Computed values

MACE-MPA-0 (machine-learned potential) run on (101̄0)-oriented SnPbSSe surface [#166], 6.0 Å thick film finished: surface energy = 0.27 J/m²
HISS run on BaOsF6 [R-3], (11-20) surface, 7.5 Å film (remark: doubtful: it includes the strain energy of another functional's geometry) finished: surface energy = 0.17 J/m²
r²SCAN run on (110)-oriented AlNi₂Mg surface [#123], 8.1 Å thick film finished: surface energy = 1.56 J/m²
r²SCAN run on LaGaSe2 [Pmc21], (010) surface, 11.6 Å film finished: surface energy = 0.81 J/m²
r²SCAN+rVV10 run on (110)-oriented NbScO₄ surface [#12], 7.4 Å thick film finished: surface energy = 0.88 J/m²
MEAM (force field) run on (0001)-oriented Fe₃Mn surface [#194], 9.7 Å thick film finished: surface energy = 1.90 J/m²
GGA-PBEsol run on (101̄0)-oriented SnTiScN surface [#186], 13.7 Å thick film finished: surface energy = 2.04 J/m²
HSEsol+SOC run on (112̄0)-oriented IrLiRb₂H₆ surface [#164], 8.9 Å thick film (remark: doubtful: it includes the strain energy of another functional's geometry) finished: surface energy = 0.35 J/m²
vdW-DF3-opt2 run on (100)-oriented Sn₂AgAu₃ surface [#63], 12.0 Å thick film (remark: doubtful: it includes the strain energy of another functional's geometry) finished: surface energy = 0.60 J/m²
HSE run on Fe5Pt4Ni [Pmmm], (110) surface, 6.5 Å film (remark: doubtful: it includes the strain energy of another functional's geometry) finished: surface energy = 1.79 J/m²
GGA-PBEsol run on (001)-oriented V₂MgO₆ surface [#15], 8.1 Å thick film finished: surface energy = 0.82 J/m²
HSE run on (001)-oriented Mo₃VNb surface [#63], 4.4 Å thick film (remark: doubtful: it includes the strain energy of another functional's geometry) finished: surface energy = 2.96 J/m²
MACE-MPA-0 (machine-learned potential) run on (010)-oriented Cr₂FeSe₄ surface [#12], 7.2 Å thick film finished: surface energy = 0.55 J/m²
GGA-PBEsol run on (112̄0)-oriented ZnCaSi surface [#194], 8.4 Å thick film finished: surface energy = 1.24 J/m²
r²SCAN run on (010)-oriented Mo₄Nb surface [#69], 6.7 Å thick film finished: surface energy = 2.97 J/m²
r²SCAN+SOC run on (110)-oriented NbSeI surface [#216], 9.4 Å thick film (remark: doubtful: it includes the strain energy of another functional's geometry) finished: surface energy = 0.69 J/m²
r²SCAN run on (110)-oriented Al₄PdY₅ surface [#123], 10.0 Å thick film finished: surface energy = 1.17 J/m²
MS1 run on (101)-oriented Al₄PtGe surface [#123], 3.4 Å thick film (remark: doubtful: it includes the strain energy of another functional's geometry) finished: surface energy = 1.04 J/m²
r²SCAN run on (100)-oriented SnCdK₂S₄ surface [#121], 15.4 Å thick film finished: surface energy = 0.25 J/m²
HSE run on (110)-oriented CuPtCo surface [#99], 3.8 Å thick film (remark: doubtful: it includes the strain energy of another functional's geometry) finished: surface energy = 1.68 J/m²
MACE-MPA-0 (machine-learned potential) run on (001)-oriented Cr₂CoTe₄ surface [#12], 11.6 Å thick film finished: surface energy = 0.79 J/m²
GGA-PBEsol run on (101̄0)-oriented Ni₅Mo surface [#189], 15.1 Å thick film finished: surface energy = 2.78 J/m²
HSE run on (101)-oriented AlCu₄Sc₅ surface [#123], 12.6 Å thick film (remark: doubtful: it includes the strain energy of another functional's geometry) finished: surface energy = 1.60 J/m²
PET-MAD-S 1.6 (machine-learned potential) run on (112̄0)-oriented Al₂InPSb₂ surface [#156], 10.7 Å thick film finished: surface energy = 0.47 J/m²